Formula & Symmetry & System & Theory & Remark & Result \\
\hline
TaPtZn₂ (110) surface & P4mm, no. 99 & 6.0 Å film & HSE03+SOC & - & E_vac − E_F 4.51 eV \\
Mg3Zn8Ga & Cm & - & HSE06 & - & DOS near E_F (about ±0.4 eV) 0.243 states/eV per atom \\
metacinnabar (HgS) & - & antimony-on-sulfur substitution (Sb_S), 1 in 16 & r2SCAN+D3(BJ)-ATM & - & substitution energy E_sub 1.63 eV \\
Sr2LaInTe4 & P2/m & neutral Sr vacancy (site 1 of 2), 32-atom cell, from the pure elements & r2SCAN & - & E_form 4.22 eV \\
Co₅Ga₆ (001) surface & Immm, no. 71 & 12.0 Å film & r2SCAN & - & DOS near E_F (about ±0.2 eV) 0.475 states/eV per atom \\
Ag₄CuIn & Cm, no. 8 & neutral interstitial hydrogen (Hᵢ), 36-atom cell, from the pure elements & r2SCAN & - & E_form 0.40 eV \\
TiMoSeTe3 & P-1 & neutral Se vacancy, 24-atom cell, from the pure elements & r2SCAN & doubtful: it includes the strain energy of another functional's geometry & E_form 2.24 eV \\
SnPt₂S₂Se₄ & C2/m, no. 12 & 2D sheet, 2 layers & rVV10 & - & EA 4.96 eV \\
Mg₃PtPd (001) surface & Cmcm, no. 63 & 9.1 Å film & optPBE-vdW & - & DOS near E_F (about ±0.2 eV) 0.373 states/eV per atom \\
Ba₃Ti₃PO₈ & Cm, no. 8 & close pair & r2SCAN & doubtful & pair interaction energy (negative = attractive) -4.133 eV \\
GeBi2S4 & R-3m & sheet, 1 layer & LDA & - & E_vac − E_VBM 6.44 eV \\
Ag4Zn & C2/m & (001) surface, 9.0 Å film & r2SCAN+SOC & - & E_vac − E_F 4.06 eV \\
K₂PtTeSe & C2/m, no. 12 & - & MS-PBEl & - & enthalpy of mixing ΔH_mix from the Immm end members K₂PtTe₂ and K₂PtSe₂ 14.98 meV atom⁻¹ \\
Cd₄At₇Cl & P1, no. 1 & - & r2SCAN & - & calculated energy gap 2.07 eV \\
AgP₂BiSe₆ & R-3, no. 148 & - & LDA & - & directionally averaged hole effective mass (harmonic mean) 1.656 m₀ \\
Pb₃SnSSe₃ (010) surface & Cm, no. 8 & 10.6 Å film & HSE12+SOC & - & E_vac − E_VBM 4.93 eV \\